* α-cristobalite SiO2(101) with 4.9 single silanols per nm², gain peak (mostly the O-H stretch of weakly hydrogen-bonded OH bonded to Si; the 2nd highest in wavenumber of 3 such) in the infrared difference spectrum (after less before, reacting groups only, field normal to the surface, 20 cm-1 line width) of the step Zr-O-H* + HfCl4 → Zr-O-HfCl3* + HCl (earlier: ZrCl4 binds at O-H and loses Cl as HCl, then H2O replaces the grafted group's Cl with OH, releasing HCl (three times)), 1.6 nm² cell: r2SCAN+rVV10 (remark: not checked against measurements; the product may have lower forms) infrared intensity per cell of a single line as high as the gain peak 140 km/mol